Task: estimate the rev-vdW-DF2 result for the reaction MoO2Cl2* + Si* → MoO2Cl* + SiCl* on Mo(110) precovered with 16.9 Si per nm² (1.12 nm² cell) (remark: this method missed its lab check on clean surfaces' barriers; the surface itself rearranges; the layer rearranges into a higher form than its reference, and a lower one may exist; a ligand has nearly left the adsorbed molecule).
Answer: activation energy relative to the separately adsorbed reactants 0.68 eV